Formula & Symmetry & System & Functional & Remark & ¹⁷O principal hyperfine coupling constant (smallest in magnitude) [MHz] & Intermediate-magnitude principal value of the ¹⁷O hyperfine tensor [MHz] & Largest-magnitude principal value of the ¹⁷O hyperfine tensor [MHz] & Core contribution to the ¹⁷O Fermi contact term [MHz] \\
\hline
beta-Ga₂O₃ & - & beryllium–iron defect pair (Be_Ga–Fe_Ga), charge -1, spin 5/2, on the Ga site with 4 O at a mean 1.84 Å and the Ga site with 6 O at a mean 2.00 Å, about C1 symmetry, nucleus: O with 3 Ga at 1.86 to 2.08 Å and 1 Fe at 2.07 Å, 2.07 Å from the atom with the most spin & HSE & - & -6.95 & -7.15 & -15.4 & 2.09 \\
corundum (Al₂O₃) & - & gallium–zinc defect pair (Ga_Al–Zn_Al), charge +1, spin 1, about C1 symmetry, nucleus: O with 3 Al at 1.88 to 1.98 Å and 1 Zn at 2.04 Å, 2.63 Å from the atom with the most spin & HSE & HSE06, which gave the structure, may spread the hole too far & 4.87 & 5.21 & -50.9 & 15.6 \\
hafnium zirconium oxide (HfZrO₄) & Pc & magnesium–hydrogen defect pair (Mg_Hf–Hᵢ), polar orthorhombic phase, Hf and Zr in alternate (001) planes, charge 0, spin 1/2, about C1 symmetry, nucleus: O with 2 Hf at 2.02 to 2.22 Å and 1 Zr at 2.17 Å, 2.59 Å from the atom with the most spin & HSE & this charge is never the stable one & -1.53 & -1.75 & -39.2 & 10.5 \\
C-type Y₂O₃ & - & germanium–vacancy defect pair (Ge_Y–V_Y), charge -1, spin 1/2, on the Y site with 6 O at a mean 2.28 Å and the Y site with 6 O at a mean 2.28 Å, about C1 symmetry, nucleus: O with 1 Ge at 1.81 Å and 3 Y at 2.49 to 2.67 Å, 2.68 Å from the atom with the most spin & HSE & this charge is never the stable one & -0.46 & -0.73 & -32.4 & 8.75 \\
monoclinic HfO2 & P21/c & C on O's site next to Mg on Hf's site, charge 0, spin 1, on the O site with 3 Hf at a mean 2.08 Å, about C1 symmetry, nucleus: O with 4 Hf at 2.10 to 2.28 Å, 2.59 Å from the atom with the most spin & HSE & the ground state is unsure & -10.3 & -10.4 & -19.6 & 2.07 \\
monoclinic ZrO₂ & P2₁/c & lanthanum–nitrogen defect pair (La_Zr–N_O), charge -1, spin 1/2, on the O site with 4 Zr at a mean 2.21 Å, about C1 symmetry, nucleus: O with 3 Zr at 2.05 to 2.17 Å, 2.85 Å from the atom with the most spin & HSE & this charge is never the stable one & -2.14 & -2.26 & -16.4 & 3.77 \\